Computed values

| crystal | symmetry | method | volume [Å³/atom] |
|---|---|---|---|
| F6MgZn2 | P42/mnm, tetragonal | PBEsol | 11.4 |